DFT results

When Ba3PdCu (P21/m, no. 11) is calculated with r2SCAN, the plasma energy is 2.01 eV, the r.m.s. Fermi speed is 3.05 ×10⁵ m/s, the resistivity–mean free path product (ρλ) is 39.1 ×10⁻¹⁶ Ω m², the ħω_p,min is 1.75 eV, the Drude plasma energy (maximum over directions) is 2.16 eV and the product of bulk resistivity and mean free path (ρ0λ) along the optimal axis is 32.9 ×10⁻¹⁶ Ω m².
When MgNi (Pm-3m) is calculated with r2SCAN, the plasma energy is 6.15 eV, the r.m.s. Fermi speed is 8.11 ×10⁵ m/s, the resistivity–mean free path product (ρλ) is 10.8 ×10⁻¹⁶ Ω m² and the degree of spin polarization of the current is 48 %.
When CaCo3Ga2 (P6/mmm) is calculated with r2SCAN, the plasma energy is 3.54 eV, the r.m.s. Fermi speed is 4.04 ×10⁵ m/s, the resistivity–mean free path product (ρλ) is 17.0 ×10⁻¹⁶ Ω m², the ħω_p,min is 3.03 eV, the Drude plasma energy (maximum over directions) is 4.38 eV and the product of bulk resistivity and mean free path (ρ0λ) along the optimal axis is 12.3 ×10⁻¹⁶ Ω m².
When Zr2Ti4Au3N3 (C2/c, no. 15) is calculated with r2SCAN, the plasma energy is 3.17 eV, the r.m.s. Fermi speed is 3.30 ×10⁵ m/s, the resistivity–mean free path product (ρλ) is 17.4 ×10⁻¹⁶ Ω m², the ħω_p,min is 1.74 eV, the Drude plasma energy (maximum over directions) is 3.80 eV and the product of bulk resistivity and mean free path (ρ0λ) along the optimal axis is 12.3 ×10⁻¹⁶ Ω m².
We ran r2SCAN on Y3CoSi3 (C2/m, no. 12) and found that its plasma energy is 1.35 eV, its r.m.s. Fermi speed is 1.60 ×10⁵ m/s, its resistivity–mean free path product (ρλ) is 53.4 ×10⁻¹⁶ Ω m², its ħω_p,min is 1.01 eV, its Drude plasma energy (maximum over directions) is 1.50 eV and its product of bulk resistivity and mean free path (ρ0λ) along the optimal axis is 45.0 ×10⁻¹⁶ Ω m².
We ran r2SCAN on ScNi5Ge2 (Immm, no. 71) and found that its plasma energy is 3.07 eV, its r.m.s. Fermi speed is 2.71 ×10⁵ m/s, its resistivity–mean free path product (ρλ) is 17.1 ×10⁻¹⁶ Ω m², its ħω_p,min is 2.90 eV, its Drude plasma energy (maximum over directions) is 3.18 eV and its product of bulk resistivity and mean free path (ρ0λ) along the optimal axis is 13.4 ×10⁻¹⁶ Ω m².
We ran r²SCAN+rVV10 on Ag2ScTe3 (P21/m, no. 11) and found that its plasma energy is 2.24 eV, its r.m.s. Fermi speed is 3.77 ×10⁵ m/s, its resistivity–mean free path product (ρλ) is 38.8 ×10⁻¹⁶ Ω m², its ħω_p,min is 1.34 eV, its Drude plasma energy (maximum over directions) is 3.29 eV and its product of bulk resistivity and mean free path (ρ0λ) along the optimal axis is 18.6 ×10⁻¹⁶ Ω m².
When ZrCu2Zn3 (P63/mmc, no. 194) is calculated with r2SCAN, the plasma energy is 4.46 eV, the r.m.s. Fermi speed is 5.46 ×10⁵ m/s, the resistivity–mean free path product (ρλ) is 15.1 ×10⁻¹⁶ Ω m², the ħω_p,min is 3.71 eV, the Drude plasma energy (maximum over directions) is 4.79 eV and the product of bulk resistivity and mean free path (ρ0λ) along the optimal axis is 13.1 ×10⁻¹⁶ Ω m².
We ran r2SCAN on Sc4MgRu (P4/mmm, no. 123) and found that its plasma energy is 2.36 eV, its r.m.s. Fermi speed is 2.76 ×10⁵ m/s, its resistivity–mean free path product (ρλ) is 27.2 ×10⁻¹⁶ Ω m², its ħω_p,min is 0.66 eV, its Drude plasma energy (maximum over directions) is 2.85 eV and its product of bulk resistivity and mean free path (ρ0λ) along the optimal axis is 19.0 ×10⁻¹⁶ Ω m².
When LaAuBi2 (P4/nmm, no. 129) is calculated with r²SCAN+rVV10, the plasma energy is 4.44 eV, the r.m.s. Fermi speed is 7.64 ×10⁵ m/s, the resistivity–mean free path product (ρλ) is 22.5 ×10⁻¹⁶ Ω m², the ħω_p,min is 2.72 eV, the Drude plasma energy (maximum over directions) is 5.09 eV and the product of bulk resistivity and mean free path (ρ0λ) along the optimal axis is 18.6 ×10⁻¹⁶ Ω m².
We ran r2SCAN on Li6Ce2UN6 (P-31m, no. 162) and found that its plasma energy is 0.37 eV, its r.m.s. Fermi speed is 0.36 ×10⁵ m/s, its resistivity–mean free path product (ρλ) is 132 ×10⁻¹⁶ Ω m², its ħω_p,min is 0.05 eV, its Drude plasma energy (maximum over directions) is 0.46 eV and its product of bulk resistivity and mean free path (ρ0λ) along the optimal axis is 89.0 ×10⁻¹⁶ Ω m².
We ran r2SCAN on Sc2HfRh5B2 (P4/mbm, no. 127) and found that its plasma energy is 3.47 eV, its r.m.s. Fermi speed is 5.83 ×10⁵ m/s, its resistivity–mean free path product (ρλ) is 24.6 ×10⁻¹⁶ Ω m², its ħω_p,min is 1.33 eV, its Drude plasma energy (maximum over directions) is 5.71 eV and its product of bulk resistivity and mean free path (ρ0λ) along the optimal axis is 9.30 ×10⁻¹⁶ Ω m².
When La3RhIrPdSn3 (P-6) is calculated with r2SCAN, the plasma energy is 2.78 eV, the r.m.s. Fermi speed is 3.61 ×10⁵ m/s, the resistivity–mean free path product (ρλ) is 24.8 ×10⁻¹⁶ Ω m², the ħω_p,min is 2.61 eV, the Drude plasma energy (maximum over directions) is 3.11 eV and the product of bulk resistivity and mean free path (ρ0λ) along the optimal axis is 17.7 ×10⁻¹⁶ Ω m².
We ran r2SCAN on Mn3NiRh2As3 (Amm2, no. 38) and found that its plasma energy is 2.13 eV, its r.m.s. Fermi speed is 2.48 ×10⁵ m/s, its resistivity–mean free path product (ρλ) is 28.7 ×10⁻¹⁶ Ω m², its ħω_p,min is 1.49 eV, its Drude plasma energy (maximum over directions) is 2.43 eV and its product of bulk resistivity and mean free path (ρ0λ) along the optimal axis is 21.6 ×10⁻¹⁶ Ω m².
We ran r2SCAN on MgCu4Zn (F-43m, no. 216) and found that its plasma energy is 7.56 eV, its r.m.s. Fermi speed is 9.05 ×10⁵ m/s and its resistivity–mean free path product (ρλ) is 8.37 ×10⁻¹⁶ Ω m².
When FeIr3 (Cmmm, no. 65) is calculated with r2SCAN, the plasma energy is 5.95 eV, the r.m.s. Fermi speed is 4.82 ×10⁵ m/s, the resistivity–mean free path product (ρλ) is 7.83 ×10⁻¹⁶ Ω m², the ħω_p,min is 5.03 eV, the Drude plasma energy (maximum over directions) is 7.38 eV and the product of bulk resistivity and mean free path (ρ0λ) along the optimal axis is 5.71 ×10⁻¹⁶ Ω m².